| Formula | Space group | Theory | Average DOS within approximately ±0.2 eV of the Fermi level [states/eV per atom] |
|---|---|---|---|
| Li3Mg4Ge | R-3m, #166 | SCAN | 0.339 |